Simulation summary

We ran DLPNO-CCSD(T)/CBS//B3LYP-D4 plus ωB97M-V/SMD solvation on aqueous H2O2 oxidation of the Si–H bond in the SiGe model cluster SiH2(GeH3)–H (with 3 extra water molecules treated explicitly, 1 mol L⁻¹ etchant, oxidation via a multistep mechanism) (remark: this method missed its lab check; in ωB97M-V/SMD it lies below a neighboring minimum, so is no barrier from that side) and found that its free energy of TS1 with respect to the isolated reactants at 25 °C (Si–O formation with 2 H transfers) is 116.6 kJ mol⁻¹.